Computed values

* ordered Zr0.25Ti0.75Si0.75Ge0.25 (Pm): PET-MAD-S 1.6 (machine-learned potential) GH 82.63 GPa, E_VRH 205.2 GPa, Poisson's ratio νH in the Hill approximation 0.241, longitudinal sound velocity vl (polycrystalline) 6.876 km/s, polycrystalline transverse sound velocity 4.014 km/s, Debye temperature from elastic constants 527.6 K
* Li2ZnGeO4 (I-42m): PBEsol cell volume per atom 11 Å³/atom
* Fe2PdNi9 (P4/mmm): PBEsol magnetic moment 0.9 Bohr magnetons per atom
* Ba6AlBiSb (P-6): HSE06 (remark: doubtful: it includes the strain energy of another functional's geometry) heat of formation -0.7 eV atom⁻¹
* La3NbO7 (Pnma), +1.2% biaxial strain in the (100) plane: PBEsol (remark: without LO-TO splitting) highest optical phonon frequency at Γ 822 1/cm
* As1 Mn1 O1 Zn1 (P4/nmm), ↑↑ spin arrangement: PBEsol unit cell dimension a 3.898 Å, c-axis lattice parameter 9.076 Å, density ρ 5.086 g cm⁻³, average nearest-neighbour interatomic distance 2.249 Å
* Al3 Ba1 Cu6 Eu2 (C2/m): PBEsol+SOC magnetic moment 1.2 Bohr magnetons per atom
* Ba1 H1 Sb1 (P1), +3% biaxial strain parallel to (010): PBEsol mean in-plane stress σ∥ (positive = tensile) 1.257 GPa